Simulation summary

[binary-encounter-Bethe (BEB) theory on Hartree-Fock orbitals with an ωB97M-V threshold] gaseous Nb(SiMe3)F4, name: tetrafluoro(trimethylsilyl)niobium (remark: not checked against measurements): total ionization cross section at an incident electron energy of 70 eV = 17.7 Å², total ionization cross section at an incident electron energy of 100 eV = 18.0 Å², total ionization cross section at an incident electron energy of 200 eV = 15.3 Å², total ionization cross section at an incident electron energy of 500 eV = 9.47 Å², total ionization cross section at an incident electron energy of 1000 eV = 5.88 Å²
[r2SCAN] Re at the coincidence boundary between Mo (110) and Ti (0001), most stable interstitial site that displaces no host atom, one solute atom per 1.05 nm², matched at 15:14 surface cells, rotated by 0.4°, Ti strained by 1.4% and -0.6% (remark: not checked against measurements; an idealized interface, with no sites tried inside the Ti; the partner has distorted; a lower, rearranged form isn't counted; may depend strongly on the coverage): E_seg relative to a substitutional site in bulk Mo (negative if bound) = -1.52 eV
[PBEsol on HSE06 geometries] alpha-Al2O3 (R-3c), C on Al's site next to Ga on Al's site, charge +2, spin 1/2, about C1 symmetry, nucleus: Al with 6 O at 1.86 to 2.02 Å, 2.02 Å from the atom with the most spin (remark: the isotropic part lacks core polarization): isotropic ²⁷Al HFCC = -10.5 MHz, b(²⁷Al) = (A∥ − A_iso)/2 = 0.52 MHz
[rev-vdW-DF2] surface reaction CH3CH2OH* → CH2CH2OH* + H* over Mo(110) in the presence of 2.3 adsorbed acac groups per nm², 1.75 nm² cell, acac: acetylacetonate (remark: this method missed its lab check on clean surfaces' barriers; the layer has a lower arrangement that the search missed; any barrier to entering the layer is left out): TS energy vs. gas-phase reactant = -0.11 eV
[r2SCAN with semicore states] amorphous indium gallium oxide with an atomic In:Ga ratio of 3:1, defects: none (remark: such values missed their lab check; a learned potential made the glass): ensemble average of the mean ¹⁷O C_Q magnitude over 8 quenched structures = 3.46 MHz, smallest site-averaged ¹⁷O C_Q magnitude among 8 quenched models = 3.13 MHz, mean ¹⁷O QCC magnitude (C_Q, highest of 8 quenched configurations) = 3.67 MHz, 1σ scatter of the mean quadrupole coupling constant magnitude C_Q of ¹⁷O over 8 quenched samples = 0.18 MHz, gallium-71 mean absolute C_Q (average of 8 quenched samples) = 17.5 MHz, average magnitude of the ⁷¹Ga quadrupole coupling constant C_Q, minimum of 8 quenched samples = 15.7 MHz
[G0W0@ωB97X-D3(BJ)//ωB97X-D3(BJ)] gaseous RhF5, name: rhodium pentafluoride (remark: not checked against measurements): electron binding energy of occupied level 1, numbered downward from the highest with degenerate levels taken together = 13.1 eV, electron binding energy of occupied level 2, numbered downward from the highest with degenerate levels taken together = 13.6 eV, electron binding energy of occupied level 3, numbered downward from the highest with degenerate levels taken together = 14.0 eV, electron binding energy of occupied level 4, numbered downward from the highest with degenerate levels taken together = 14.3 eV, electron binding energy of occupied level 5, numbered downward from the highest with degenerate levels taken together = 15.2 eV, electron binding energy of occupied level 6, numbered downward from the highest with degenerate levels taken together = 15.5 eV
[HSE06] zincblende GeSi, cobalt atom occupying a silicon lattice site (Co_Si), an ordered alloy, charge -1, spin 1, about Cs symmetry, nucleus: Ge with 3 Si at 2.39 to 2.41 Å and 1 Co at 2.41 Å, 2.41 Å from the atom with the most spin (remark: rough, as it's sensitive to the k-mesh; the isotropic part lacks core polarization): a_iso(⁷³Ge) = 20.9 MHz, ⁷³Ge dipolar hyperfine constant T (A∥ = a_iso + 2T) = 6.12 MHz
[transition-state theory with Eckart tunneling on PBE0-D3(BJ)//ωB97X-D3(BJ)] gas-phase protolysis MnCp2 + CH3CH2OH → Mn(CH3CH2O)Cp + CpH (remark: the same calculation in ωB97M-V missed its lab check on rates; a ground state's spin is unsure): decadic logarithm of the reaction rate constant in cm³ per molecule per second at 100 °C in the high-pressure limit = -17.3, decadic logarithm of the reaction rate constant in cm³ per molecule per second at 200 °C in the high-pressure limit = -16.8, decadic logarithm of the reaction rate constant in cm³ per molecule per second at 300 °C in the high-pressure limit = -16.4, decadic logarithm of the reaction rate constant in cm³ per molecule per second at 400 °C in the high-pressure limit = -16.1
[PBEsol at r2SCAN's lattice] monoclinic hafnium oxide, silicon–vacancy defect pair (Si_Hf–V_Hf), charge -3, C1 symmetry, local vibrational mode: the highest of 3, mainly a stretch of O-Si (remark: its lab check passed, but had no case like this): vibrational frequency in the harmonic approximation = 1071 cm-1
[HSE06] interstitial O near the interface of amorphous Al2O3 on amorphous In3GaZn2O8, 2.3 Å into the amorphous Al2O3 from interface 1, bonded to 2 O at charge +2, bonded to 1 Al + 1 In + 1 Zn at charge -2 (remark: one site in one model; shallow levels aren't counted; the defect moves or rebonds away from this site; its depth differs with its charge): stable charge state at the VBM of amorphous In3GaZn2O8 = 2 e, defect charge state with the Fermi level at the conduction band edge of amorphous In3GaZn2O8 = -2 e
[optB88-vdW//rev-vdW-DF2] reaction Rh(CH2CHCH2)(CO)2* → Rh(CH2CHCH)(CO)2* + H* on Si-terminated MnP-type RhSi(011) (axes b < a < c) precovered with 3.8 N(CH3)2 per nm², A = 1.58 nm² (remark: the same calculation in rev-vdW-DF2 missed its lab check on clean surfaces' barriers): Ea from the adsorbed reactant = 1.88 eV, TS energy vs. gas-phase reactant = -0.27 eV, coverage-induced shift of the transition-state energy from its clean-surface value, both relative to the gas phase = 1.06 eV
[HSE06] beta-silicon nitride, aluminum–boron defect pair (Al_Si–B_Si), charge -1, spin 1/2, about Cs symmetry, nucleus: Si with 4 N at 1.71 to 1.78 Å, 1.78 Å from the atom with the most spin (remark: the isotropic part lacks core polarization): ²⁹Si Fermi contact term = 29.9 MHz, anisotropic ²⁹Si hyperfine constant b (A∥ = a + 2b) = -0.48 MHz
[r2SCAN] scandium trialuminide (Pm-3m), L12, pulled along [211], free to relax laterally and in shear: Al-Sc bond length (most elongated bond of this type) under a tensile strain of 0% = 2.887 Å, Al-Sc bond length (most elongated bond of this type) under a tensile strain of 1% = 2.908 Å, Al-Sc bond length (most elongated bond of this type) under a tensile strain of 2.5% = 2.939 Å, Al-Sc bond length (most elongated bond of this type) under a tensile strain of 5% = 2.991 Å, Al-Sc bond length (most elongated bond of this type) under a tensile strain of 7.5% = 3.045 Å, Al-Sc bond length (most elongated bond of this type) under a tensile strain of 10% = 3.098 Å
[optB88-vdW//rev-vdW-DF2] the reaction Ir(CH2CHCHCH2)(Cp)* → Ir(CH2CHCHCH2)* + (Cp)* on Ir(100) (remark: the same calculation in rev-vdW-DF2 missed its lab check; no saddle was found on the path): barrier along the proposed path, relative to the adsorbed reactant = 0.24 eV, E_max of the proposed path vs. gas-phase reactant = -1.19 eV
[optB88-vdW//rev-vdW-DF2] the reaction HCOOH* → HCO* + OH* on Rh(211) precovered with 1.7 acac per nm², 1.78 nm² cell, acac: acetylacetonate (remark: the same calculation in rev-vdW-DF2 missed its lab check on clean surfaces' barriers; any barrier to entering the layer is left out): TS energy vs. gas-phase reactant = -0.52 eV
[PBEsol (partly with r2SCAN force constants) + T-matrix and Boltzmann transport] monoclinic gallium oxide, lead atom occupying a gallium lattice site (Pb_Ga), octahedrally coordinated Ga site, q = +1, defect density 1e20 cm⁻³, without phonon-carrier scattering, orientation-averaged (remark: the same calculation in r2SCAN missed its lab check on dopants that give free carriers): lattice thermal conductivity at 300 K with defect scattering from the mass difference only = 13.8 W/m-K
[r2SCAN] amorphous In-Zn oxide (In:Zn = 2:1), In atom (bonded to 5 O at 2.05 to 2.19 Å), defect-free, quenched sample 7 (remark: such values missed their lab check, which had only other elements; a learned potential made the glass; the sign means little, as η is near 1): ¹¹⁵In nuclear quadrupole coupling constant (C_Q) = 196 MHz, asymmetry parameter of the nuclear quadrupole interaction = 0.96
[ωB97M-V/SMD//B3LYP-D4] second transition state for aqueous HF2⁻ cleaving the Si-Si bond of the Si model cluster SiF3-SiH2SiH3, 3 further explicit waters, etchant at 1 mol/L, associative path; at this point: Si-F forms and H transfer: Wiberg bond order between the central Si and the leaving Si = 0.86, intrinsic atomic orbital partial charge on the central silicon atom = 1.69 e, IAO-derived partial atomic charge on the Si being displaced = 0.10 e, forming-bond Si–F Wiberg index = 0.15
[HSE06] zinc oxide, iridium atom occupying a zinc lattice site (Ir_Zn), charge 0, spin 3/2, about C3v symmetry, nucleus: O with 4 Zn at 1.97 to 1.98 Å, 3.31 Å from the atom with the most spin: net p-electron spin within the atom's projector augmented-wave sphere = 0.002 electrons
[r2SCAN+rVV10 with HSE06 band edges] Al4AsSb3 (P-43m), palladium interstitial (Pd_i), chemically ordered alloy, growth conditions giving the lowest formation energy, Δμ(Pd) = -1.36 eV with respect to elemental Pd (remark: a lower state may be missing; not checked against measurements): defect formation energy of the +1 charge state for EF at the valence band edge = 1.52 eV, defect formation energy of the 0 charge state for EF at the valence band edge = 1.76 eV, defect formation energy of the -2 charge state for EF at the valence band edge = 5.36 eV, formation energy with the Fermi level at midgap = 1.76 eV
[HSE06 on r2SCAN+rVV10 geometries] wurtzite AlN alloyed with Be and Zr at 12.5% and 12.5% of the cation sites, respectively, zero stress, one Al36Be6Zr6N48 SQS supercell, best unconstrained minimum-energy path found for switching 48 f.u.: calculated bandgap energy (at the transition state) = 3.06 eV
[HSE06-D3(BJ)//r2SCAN+rVV10] Ge(110) surface covered with adsorbed hydrogen, reaction H* + H* → H2(g) (recombinative desorption) at two top atoms that face each other across a trough (Ge-H and Ge-H), surface supercell of 1.36 nm² (remark: r2SCAN+rVV10 missed its lab check on barriers): Ea = 1.77 eV, Eb,rev referenced to the adsorbed products = 0.08 eV
[r2SCAN molecular dynamics] (110)-oriented tungsten with 4.7 × 10¹⁴ hydrogen atoms/cm² added to its bare surface, recoil ejection of WH from the surface, 11.4 eV outward recoil normal to the surface applied to all of WH including shared ligands, one trajectory, 10 W-W, 1 W-H, 2 H-W bonds to the surface, W 1.11 Å below the highest atom, A = 0.85 nm², T = 0 K: PE gain (t = 16.19 fs) = 1.30 eV, PE gain (t = 31.59 fs) = 2.88 eV, PE gain (t = 48.84 fs) = 4.45 eV, PE gain (t = 70.84 fs) = 6.40 eV, PE gain (t = 95.04 fs) = 7.92 eV, PE gain (t = 125.43 fs) = 9.13 eV
[r2SCAN+rVV10] Si,Ti-codoped polar orthorhombic HfO2 (Pca2₁) with 3.12% Si and 3.12% Ti on the cation sites, fully relaxed, one Hf30SiTiO64 SQS, uniform switching through the tetragonal P4_2/nmc structure (remark: the tetragonal structure is distorted): V‡ per cation site = 33.19 Å^3, calculated bandgap energy (at the transition state) = 3.62 eV